First-principles data

SrAu$_2$(SO$_4$)$_4$ in C2/c, no. 15 / DFT-r2SCAN / wavenumber ν̃ of the most intense IR line: 865 cm⁻¹ / IR intensity of the most intense mode: 4222 km/mol / ΣI_IR: 14714 km/mol / ω$_{LO}$,max: 1374 cm⁻¹
YI3 in R-3 / r2SCAN+rVV10 and r2SCAN / wavenumber ν̃ of the most intense IR line: 148 cm⁻¹ / IR intensity of the most intense mode: 381 km/mol / ΣI_IR: 505 km/mol / ω$_{LO}$,max: 209 cm⁻¹